Calculated properties

crystal  symmetry  method  result
La2Ni3As4  P-4m2  r2SCAN meta-GGA  mean Bader charge (La) 1.57 e; mean Bader charge (Ni) -0.11 e; mean Bader charge (As) -0.71 e
GdGeSbO6  P312  r2SCAN shifted to the HSE06 gap  refractive index at long wavelengths 1.88; electronic permittivity 3.53; refractive index at 589 nm 1.90; birefringence at long wavelengths 0.033; birefringence at 589 nm 0.034; Abbe number 50